Calculations on a surface Ni atom (bonded to 4 Si, and to C and Zn of the adsorbate; 0.3 Å above the adsorbate-free surface's top heavy atom) beside intact adsorbed ZnMe2 on bare NiSi(010), in the setting Pnma, whose b is the shortest axis (coverage 0.89 per nm²) with r2SCAN ΔSCF on r2SCAN+rVV10 geometries (remark: its lab check passed, but had no case like this; the thin slab distorts; the surface is metastable, as it has a lower form; at best metastable, as a reacted form is lower) yield a nickel 2p3/2 core-electron binding energy shift (ΔCEBE) from the same level in the substrate of -0.87 eV, an initial-state component of the Ni 2p3/2 binding energy shift with respect to the substrate line of -0.77 eV and a relaxation contribution to the Ni 2p3/2 chemical shift with respect to the substrate peak of -0.10 eV.